At the HSE06+D3 level, orthorhombic cesium monoantimonide (Cmcm, orthorhombic) shows a theoretical band gap Eg of 0.00 eV. When CsSb (P212121) is measured, the band gap is 0.8 eV.